When AsPd<sub>8</sub> [I4/mmm] is calculated with r²SCAN, the nearest neighbours (Pd–As) is 2.72 Å and the nearest neighbours (Pd–Pd) is 2.72 Å.

When Ga<sub>2</sub>Hf<sub>2</sub>Ru<sub>3</sub> [C2/m] is calculated with r²SCAN, the nearest neighbours (Ru–Ga) is 2.51 Å and the nearest neighbours (Hf–Ru) is 2.70 Å.